[DFT-PBEsol] zinc aluminum selenide (I-42m): energy relative to the P-42m phase = -0.21 meV/atom